Calculated properties

formula; space group; case; method; remark; calculated band gap Eg [eV]
BaSrS2O8; R-3; at 5 GPa; PBEsol0+SOC; -; 9.10
tetragonal ZnScSe2; P4/mmm, #123; -; MS1; -; 0.00
rhombohedral CsTlO2; R-3m, #166; -2.25% (0001) biaxial strain; M05; -; 3.57
tetragonal HfZrGe2O8; I-4m2, #119; -3% (100) biaxial strain; r2SCAN; -; 5.54
monoclinic Ba2Er2O5; C2/m, #12; +0.75% (010) biaxial strain; HSE06; -; 4.51
tetragonal Ti8NbVCo2; I4/mmm, #139; +3% (001) biaxial strain; HSE06; -; 0.00
tetragonal YPd5Te; P4/mmm, #123; -; LDA; -; 0.00
monoclinic MnCoNi10; C2/m, #12; -; r2SCAN; -; 0.00
orthorhombic CuBiZrS4; Imma, #74; at p = 1 GPa; PBEsol; doubtful: the gap is so narrow that the bands may be crossed or inverted; 0.07
trigonal Cs2La2SSe3; P3m1, #156; +1.5% (0001) biaxial strain; r²SCAN+D3(BJ); -; 2.65
trigonal Ba3SSe2; P-3m1, #164; constrained to the Pb3SSe2 lattice; HSE06; -; 2.43
orthorhombic Ta2AuAl; Cmm2, #35; -; HSE06; -; 0.00